Computed values

Within transition-state theory on RPBE with r2SCAN+rVV10's prefactor, a single Rh adatom on Cu(110) (remark: the same calculation in r2SCAN+rVV10 missed its lab check on barriers; the prefactor is assumed, and may be tenfold off) is found to have a rate per path of exchange with a surface atom (25 °C) of 8.6e+06 s⁻¹, a rate per path of exchange with a surface atom (100 °C) of 1.1e+08 s⁻¹, a rate per path of exchange with a surface atom (250 °C) of 1.9e+09 s⁻¹ and a rate per path of exchange with a surface atom (400 °C) of 9.2e+09 s⁻¹.